First-principles data

| Crystal | Space group | Case | Functional | Remark | Result | measured |
|---|---|---|---|---|---|---|
| PbHfS3 | Pnma, no. 62 | start: r²SCAN | G0W0@r2SCAN | - | smallest direct quasiparticle gap from G0W0 on top of r2SCAN 2.07 eV; difference between the direct and fundamental band gaps (G0W0 from r2SCAN) 0.02 eV | - |
| RhAuSn2 | P-3m1, no. 164 | - | r2SCAN+rVV10 | - | formation energy from the elements -0.3 eV atom⁻¹ | - |
| La2Pd4Cu3 | C2/m | - | r²SCAN | - | total magnetic moment per atom 0.0 μ_B/atom | - |
| Zr2V2C3 | C2/m, no. 12 | point defect C_i | r²SCAN | - | E_bind (single C interstitial) -0.06 eV; ΔV on adding one C atom 1.3 Å^3; net spin moment change of the simulation cell after inserting one carbon atom 0.00 μ_B | - |
| zinc-blende CdTe | F-43m | - | HSE06 | - | calculated bandgap 1.6 eV | band gap = 1.44 eV (cubic, direct) |
| Bi4GeS7 | P-3m1, no. 164 | - | G0W0@r2SCAN (with r2SCAN's spin-orbit coupling added) | - | minimum vertical band gap from one-shot GW with spin-orbit coupling 0.75 eV; calculated difference between the direct and fundamental band gaps (G0W0+SOC) 0.03 eV | - |
| perovskite-type ScRh3B | - | - | RPA on RPBE's orbitals, for r2SCAN+rVV10's lowest face | - | γ_RPA 2.54 J m⁻² | - |
| Zr3Rh4Si4 | Immm, no. 71 | - | r²SCAN | - | formation energy from the elements -1.1 eV atom⁻¹ | - |
| IrSi64 (02-21) surface | R-3m, no. 166 | - | r²SCAN | - | surface energy per unit area 1.3 J m⁻² | - |
| Sr8Cr7TeO32 | P1, no. 1 | - | r²SCAN | - | total magnetic moment per atom 0.0 μ_B/atom | - |
| PdZrF6 | R-3, no. 148 | - | r²SCAN | - | modulus of rigidity (G) 16 GPa; E 33 GPa | - |
| SrY2Se3 (10-12) surface | P-3m1, no. 164 | - | r²SCAN | - | WF 2.1 eV | - |
| Heusler Ni2ZrGa | Fm-3m | - | r²SCAN | - | volumetric mass density 8.30 g/cc; formation energy ΔEcp relative to the most competing phases 69 meV/atom; cohesive energy 4.98 eV atom⁻¹; total density of states (TDOS) at EF 0.80 per eV per atom | - |
| ZrNi2B2 | I4/mmm | (112) surface, no spin | r²SCAN | - | WF 4.4 eV | - |
| Ba2Ca3Mg2 | Cmmm, no. 65 | - | PBEsol | - | formation energy from the elements 0.0 eV atom⁻¹ | - |
| LuBiO3 | R3c, no. 161 | - | r²SCAN | - | bulk modulus 59 GPa | - |
| Sr3Au2Zn3 | Cmcm, no. 63 | - | r²SCAN | - | calculated bandgap 0.0 eV | - |
| CoPd2Te2 (010) surface | Ibam, no. 72 | - | BEEF-vdW, on RPBE's structures | - | BEEF-vdW hydrogen adsorption energy E_ads 0.49 eV; BEEF-vdW sulfur adsorption energy E_ads 0.78 eV; BEEF-vdW adsorption energy of H relative to that of S -0.29 eV | - |
| TmAuW2O8 | P2/c, no. 13 | - | HSE06 | 4f levels left out | calculated smallest valence-to-conduction band separation at the same k-point 3.11 eV; calculated Eg (with SOC) 2.83 eV | - |
| Sr3RhZn3 | C2/m, no. 12 | - | r²SCAN | - | total magnetic moment per atom 0.0 μ_B/atom | - |
| InWO4 | P-1 | - | r2SCAN+rVV10 | - | volumetric mass density 8.49 g/cc; formation energy ΔEcp relative to the most competing phases 34 meV/atom; cohesive energy 5.83 eV atom⁻¹ | - |
| Zn2GaPN4 (102) surface | I-4, no. 82 | - | r²SCAN | - | surface energy per unit area 2.1 J m⁻² | - |
| ScHf6N (20-1) surface | C2/c, no. 15 | - | r²SCAN | - | surface energy per unit area 2.0 J m⁻² | - |
| HfTaPd6 | P4/mmm, no. 123 | - | r²SCAN | - | total magnetic moment per atom 0.0 μ_B/atom | - |